First-principles data

formula  space group  system  theory  result
TiMoN2  P-3m1  (10-10) surface, 9.8 Å film  PET-OMAD-S (machine-learned potential)  surface energy γ 1.8 J/m^2
Cs2I6Pd (100)  I4/mmm  17.7 Å film  r2SCAN  nearest-neighbor distance averaged over all atoms 2.980 Å; film thickness measured between the outermost atomic centers 17.32 Å; shortest interatomic distance 2.650 Å
Ti4NbReIr2  R-3m  neutral Re-on-Ir antisite, 32-atom cell, from the pure elements  PET-MAD-S 1.6 (machine-learned potential)  formation energy 1.2 eV
Y2Zn17  R-3m  Ni incorporated on the Zn sublattice (NiZn) (14-fold site), 2.94% Ni  r2SCAN  cell length a 8.828 Å; cell parameter along the c axis 12.97 Å; avg. dopant–NN distance (14 neighbors) 2.775 Å; ΔV_atom/V_atom -0.718 %